Calculated properties

r²SCAN run on ReMo4S10 (space group Cm) (remark: doubtful) finished: average DOS within approximately ±0.4 eV of the Fermi level = 0.282 states/eV per atom
PBE run on TaTiN2 (10-10) (space group P-3m1), t_film = 7.6 Å finished: mean distance to the closest neighbouring atom = 2.110 angstrom, distance between the top and bottom atomic planes of the slab = 6.299 angstrom, min. internuclear distance = 2.017 angstrom
PBE run on NiSi, (001) slab, around 11 Å in thickness finished: average DOS within approximately ±0.2 eV of the Fermi level = 0.377 states/eV per atom
MACE-MPA-0+D3(BJ) (machine-learned potential) run on BiSb3Se2Te4 (space group Pm) finished: isotropic shear modulus μ (Hill approximation) = 17.81 GPa, VRH Young's modulus = 45.44 GPa, Poisson's ratio νH in the Hill approximation = 0.276
HSE06 run on Cd2SrSb2, (11-20) slab, approximately 9 Å thick, with As on the outermost Sb sites finished: calculated Eg (direct) = 1.065 eV
PBE+D4 run on BaSrNF (space group R3m) finished: conduction-band effective mass = 0.66 m_0
rev-vdW-DF2 run on CdGeP2 (space group R3m), indium substitutional on germanium (In_Ge), substitution level 1/7 finished: average DOS within approximately ±0.4 eV of the Fermi level = 0.235 states/eV per atom
PBE run on ZnMg2O3 (010) (space group C2/m), t_film = 4.5 Å finished: electron affinity χ = 4.02 eV
LDA run on Ga6Te3SeS2, 2D sheet finished: mixing enthalpy ΔH_mix with respect to Ga2TeSe and Ga2TeS in the same 2D structure = 0.511 meV/atom
PBE run on AlInPAs (space group P3m1), neutral missing aluminum atom (V_Al), 36-atom cell, chemical potentials of the pure elements (remark: doubtful) finished: defect formation energy = 3.63 eV
PBE run on Ca3PbF8 (space group P4/mmm), Bi substituting for Pb, 1 in 4 finished: energy of substitution = 2.47 eV
r²SCAN run on SnGe5Si2 (space group P3m1), antimony substitutional on tin (Sb_Sn), substitution level 1/4 finished: average DOS within approximately ±0.4 eV of the Fermi level = 0.174 states/eV per atom
PBE run on YScAl2N4 (space group Cmmm) finished: D_calc = 4.528 g cm⁻³, mean distance to the closest neighbouring atom = 2.209 angstrom, cell parameter a = 6.330 angstrom, lattice parameter b = 8.935 angstrom, cell parameter along the c axis = 3.163 angstrom, mean separation ⟨d⟩ between scandium and its 6 closest neighbors = 2.185 angstrom
PBEsol run on C15 Al2Ca (space group Fd-3m), germanium substitutional on aluminum (Ge_Al), substitution level 1/16 finished: average DOS within approximately ±0.4 eV of the Fermi level = 0.483 states/eV per atom
PBE run on ZrHfSi4 (100) (space group Pmma), t_film = 5.5 Å finished: γ_surf = 1.62 J/m2
PBE+D3(BJ) run on Ga3InSeS3 (space group P3m1), neutral antisite indium on the gallium sublattice (In_Ga) (site 1 of 3), 32 atoms/cell finished: mean radial displacement of the defect's first coordination shell (positive outward) = 0.125 angstrom, max. displacement of host atoms = 0.144 angstrom
PET-OMAD-S (machine-learned potential) run on InTe (space group R3m) (remark: doubtful: it includes the strain energy of another functional's geometry) finished: formation energy from the elements = -0.28 eV/atom; vs measured: InTe (I4/mcm): formation enthalpy = -17.2 kcal/mol (298 K)
r²SCAN run on AlScSi2O7 (space group C2) finished: cell parameter a = 6.313 angstrom, lattice parameter b = 8.125 angstrom, cell parameter along the c axis = 4.583 angstrom, D_calc = 3.469 g cm⁻³, mean distance to the closest neighbouring atom = 1.690 angstrom, mean separation ⟨d⟩ between aluminum and its 6 closest neighbors = 1.925 angstrom
rev-vdW-DF2 run on RuCoNiGe6 (space group Imm2), (110) surface, 6.6 Å film (remark: doubtful: it includes the strain energy of another functional's geometry) finished: γ_surf = 0.87 J/m2
PBE run on fcc Cu (001), t_film = 7.1 Å (remark: doubtful: it includes the strain energy of another functional's geometry) finished: γ_surf = 1.48 J/m2; vs measured: Cu (Fm-3m): mean surface energy = 1.73 J/m² (at high temperature, zero creep)
r²SCAN run on Ni2SiO4 (space group Fd-3m) (remark: doubtful) finished: calculated energy gap = 2.33 eV
PBEsol+D3(BJ) run on Se3S (space group Im-3m) finished: compression modulus = 93 GPa
r2SCAN+SOC run on PbSiGe2 (space group R3m) finished: average DOS within approximately ±0.2 eV of the Fermi level = 0.124 states/eV per atom
r²SCAN run on Ca3AsCl3 (space group Pm-3m), neutral Cl-on-As antisite, 28-atom cell finished: mean radial displacement of the defect's first coordination shell (positive outward) = 0.092 angstrom, max. displacement of host atoms = 0.092 angstrom
r²SCAN run on wurtzite BP (11-20), t_film = 7.9 Å finished: electron affinity χ = 4.54 eV
PET-OMat-S (machine-learned potential) run on Zn3S2Se (space group Cc) finished: volume = 21.3 Å³ per atom
PET-MAD-S 1.6 (machine-learned potential) run on Zr3TeS2 (space group R32) finished: formation energy from the elements = -1.50 eV/atom
PBEsol run on Ga3InAsPSb2 (010) (space group Cm), t_film = 8.4 Å finished: γ_surf = 0.53 J/m2
r²SCAN run on CoNi3Al4 (space group Im-3m) finished: average DOS within approximately ±0.4 eV of the Fermi level = 0.359 states/eV per atom, spin polarization around the Fermi energy = -8.64 %, maximum spin magnetic moment on a single atom = 1.210 μB
LDA run on Si2GeN4 (space group P21/m), oxygen substitutional on nitrogen (O_N) (site 4 of 4), substitution level 1/16 finished: energy of substitution = -0.37 eV
PBE run on BiAsO4 (space group I41/a), (001) surface, 11.9 Å film finished: γ_surf = 0.42 J/m2
PBEsol run on ZnZr2Cu3 (space group P-3m1) finished: volume = 15.4 Å³ per atom